Computed values

DD-PBE0 predicts that substitutional Cl on the O site in amorphous In-Ga-O (In:Ga = 1:1) (remark: a learned potential made the glass; not checked against measurements) has a SD over sites of the energy of incorporation from ½Cl2 into an existing oxygen vacancy (charge +2 before, +1 after, Fermi level at the conduction band edge) of 0.63 eV.

harmonic transition-state theory on r2SCAN+rVV10//rev-vdW-DF2 gives the reaction C6H6* → cyclo[CCHCHCHCHCH]* + H* on Pt(111) (remark: the same calculation in rev-vdW-DF2 missed its lab check on barriers) a log10 of the forward rate constant in s⁻¹ at 200 °C of -0.8, a log10 of the forward rate constant in s⁻¹ at 300 °C of 1.8, a log10 of the forward rate constant in s⁻¹ at 400 °C of 3.6, a log10 of the site-normalized backward rate constant in s⁻¹ at unit coverages, 300 °C of 6.7 and a common logarithm of the reaction probability per molecule striking the surface from the gas at 300 °C of 0.0.

HISS predicts that an O vacancy with added NH near the interface of orthorhombic HfO2(100) on amorphous SiO2 (0.7 Å into the orthorhombic HfO2 from interface 1) (remark: one site in one model; a metastable level in HSE06; the passivant doesn't stay bonded at the defect; its depth differs with its charge; the same calculation in HSE06 missed its lab check) has a Fermi energy, from the orthorhombic HfO2 VBM, at which charge states +4 and +3 are equally stable of 2.64 eV, a Fermi energy, from the orthorhombic HfO2 VBM, at which charge states +3 and +2 are equally stable of 2.57 eV and a Fermi energy, from the orthorhombic HfO2 VBM, at which charge states +2 and +1 are equally stable of 3.33 eV.

DD-PBE0 on HSE06 geometries predicts that Zr on Hf's site next to interstitial N in monoclinic HfO2 (space group P21/c) (charge +2, spin 1/2, about C1 symmetry, nucleus: O with 3 Hf at 2.08 to 2.26 Å and 1 Zr at 2.20 Å, 2.42 Å from the atom with the most spin) has an isotropic ¹⁷O HFCC of -12.6 MHz, an A_dip(¹⁷O) (A∥ = A_iso + 2A_dip) of -3.58 MHz, a ¹⁷O quadrupole coupling constant of -1.14 MHz and a Voronoi spin population of the atom of 0.020 electrons.

PBEsol at r2SCAN's lattice predicts that As incorporated on the Si sublattice paired with interstitial N in 4H-silicon carbide (space group P6_3mc, No. 186) (4H polytype, charge +1, C1 symmetry, local vibrational mode: the 2nd highest of 4) has a harmonic vibrational frequency of 990 1/cm.

r2SCAN meta-GGA gives an O atom (bonded to 3 In and 1 Ga; 3.88 Å from the defect) at interstitial H (charge -1; as a hydroxyl; nearest metals Ga at 2.4 Å, Ga at 2.6 Å, In at 2.7 Å, Ga at 2.9 Å and In at 2.9 Å) in In-Ga-O in the amorphous phase (In:Ga at. ratio 1:2) (remark: not checked against measurements; a learned potential made the glass; metals trap two of the electrons, and in HSE06 such forms are almost never as stable as charge +1; includes a lasting rearrangement of the glass; without the cell's charged background, about 0.2 eV higher per unit of positive charge; with the core hole its sign may differ) an initial-state ΔBE(O 1s) vs. the O mean in the defect-free film of 0.29 eV and an initial-state chemical shift of the O 1s XPS binding energy from the same atom's defect-free value of -0.02 eV.

HSE06 hybrid DFT gives a missing nitrogen atom near the interface of Al0.25Ga0.75N coherently grown on GaN(0001) (0.9 Å into the GaN from interface 2, the N face, (000-1), of GaN against Al0.25Ga0.75N, total charge +2, reaction: H in the N vacancy → the vacancy + H on a nearby anion) (remark: one path at one site in one model; not checked against measurements) a forward reaction barrier of 2.29 eV, a reverse energy barrier of 0.89 eV and an energy of the final state relative to the initial state of 1.40 eV.

rev-vdW-DF2 on r2SCAN+rVV10 geometries predicts that the reaction Si-O + H2 → Si-H + H-O of one molecule with one Si-O bond in a-Zn2SiO4 (one representative site: d(Si–O) = 1.6 Å, attacked Si neighbors 4 O, leaving O neighbors 1 Si + 2 Zn, ∠Si–O–X = 96°, 149° from this bond) (remark: the same calculation in r2SCAN+rVV10 missed its lab check on reaction energies; a learned potential made the glass; other bonds change too; the search is unsure in glasses with a metal; reducing the cations instead may be far more favourable; the attacked bond doesn't fully break) has a net reaction energy E_rxn (reference: molecule in vacuum and empty glass matrix, negative values favorable) of 1.05 eV.

PBEsol on HSE06 geometries gives Al incorporated on the B sublattice paired with a N-on-B antisite in h-boron nitride (at the measured lattice, charge -1, spin 1/2, about C1 symmetry, nucleus: N with 3 B at 1.43 to 1.48 Å, 1.48 Å from the atom with the most spin, the lower in isotropic coupling's size of 2 such) (remark: this charge is never the stable one; a lower, rearranged state exists) a ¹⁴N isotropic hyperfine coupling constant of 8.43 MHz, a dipolar hyperfine coupling T of ¹⁴N (A∥ = A_iso + 2T) of 2.06 MHz, a ¹⁴N quadrupole coupling constant e²qQ/h of -0.48 MHz and a Voronoi spin population of the atom of 0.045 electrons.

LDA on r2SCAN+rVV10 geometries gives a freestanding (100)-oriented HfO2 thin film 6 cation layers thick, cut from the ferroelectric orthorhombic Pca2_1 phase (polar axis along c, 1 × 2 lateral supercell, bare slab, 1 Ce_Hf substitutionals per 51 Å² cell, dopants in the second cation layer) (remark: not checked against measurements) an E_sol per Ce (fluorite CeO2 → monoclinic HfO2) of 0.459 eV per Ce and a change in vacuum-level discontinuity on dopant incorporation (surface near the dopants minus remote surface) of -0.10 eV.

HSE06 hybrid DFT gives Sn on Zn's site near the interface of amorphous Al2O3 on amorphous InGaZn4O7 (0.3 Å into the amorphous Al2O3 from interface 2, at a site bonded to 3 O) (remark: one site in one model) a net spin polarization N↑ − N↓ in charge state +1 of 1 μ_B, a Sn–O bond length, the shortest bond of the Sn atom, in charge state +1 of 2.091 angstrom, a q_IAO(Sn), charge state +1 of 1.40 e and a highest Hirshfeld atomic spin density, on Sn, q = +1 of 0.42 μ_B.

harmonic transition-state theory on rev-vdW-DF2 predicts that the reaction of adsorbed NH2 with adsorbed oxygen to form adsorbed NH and adsorbed OH on Mo/Si-terminated tetragonal MoSi2(110) (remark: this method missed its lab check on barriers) has a log10 of the forward rate coefficient in s⁻¹ per surface site at 200 °C, for unit coverages of the reactants of 2.7, a log10 of the forward rate coefficient in s⁻¹ per surface site at 300 °C, for unit coverages of the reactants of 4.5, a log10 of the forward rate coefficient in s⁻¹ per surface site at 400 °C, for unit coverages of the reactants of 5.8 and a log10 of the site-normalized backward rate constant in s⁻¹ at unit coverages, 300 °C of 5.2.